DFT results

## rhombohedral LuIn3O6 (R32)
r2SCAN results
ΔHf: -2.32 eV atom⁻¹

## Al2SiO (R-3m), (01-12) surface
r2SCAN results
surface formation energy: 0.44 J m⁻²

## monoclinic Cd30SnSe21S11 (Cm), (010) face
r²SCAN+rVV10 results
surface formation energy: 0.52 J m⁻²

## trigonal Sc7Hg4B12 (P-3m1)
r2SCAN results
net spin moment: 0.00 μ_B/atom

## triclinic Na7Fe9O18 (P-1), (001) face
r²SCAN+U+rVV10 results
surface formation energy: 0.36 J m⁻²

## orthorhombic YNiGe2 (Cmcm), (131) face
RPBE results
RPBE E_ads(H2, molecular): -0.12 eV

## triclinic CuMgTi2O6 (P-1), (001) face, on: cation
r²SCAN+U results
adsorption energy E_ads of H2O on a surface metal or metalloid cation: -0.86 eV
adsorption energy E_ads of NH3 on a surface metal or metalloid cation: -1.19 eV
E_ads(H2O) − E_ads(NH3) on a metal or metalloid ion: 0.32 eV

## Cd4ZnTe5 (I-4)
r²SCAN+rVV10 results
density: 5.77 g/cm³
formation energy with respect to competing phases: 3 meV per atom
crystal binding energy relative to isolated atoms: 2.47 eV atom⁻¹